Computed values

formula & symmetry & method & result \\
\hline
NiZrTe2 & Pmna & r2SCAN & calculated band gap 0.00 eV \\
BaTi16N20 & R-3m & r2SCAN & calculated band gap 0.00 eV \\
LaLuO3 & Pnma & HSE06 & high-frequency dielectric constant 4.06; frequency of the lowest-lying optic mode at the zone centre 75 cm⁻¹; frequency of the highest optical mode at the Γ point (LO–TO splitting included) 632 cm⁻¹ \\
Li3PS4 & Pmn21 & HSE06 & net magnetic moment μ 0.00 μB/atom \\
ThPa2Te9 & Pbcn & optB86b-vdW & density 7.56 g/cm3; ΔE vs. competing phases 16 meV atom⁻¹; DOS at E_F 0.25 per eV per atom \\
FeSnV(311) surface & No. 216 & r2SCAN & surface formation energy 1.47 J m⁻² \\
CdGeIn2P4(100) surface & No. 82 & the study of adsorption in HSE06+D4 (starting from r²SCAN+rVV10's structures) & adsorption energy of hydrogen from HSE06 with the D4 dispersion correction -0.61 eV \\
Mg6O8VZn & No. 123 & r²SCAN+U & shear modulus μ 121 GPa; elastic modulus 295 GPa \\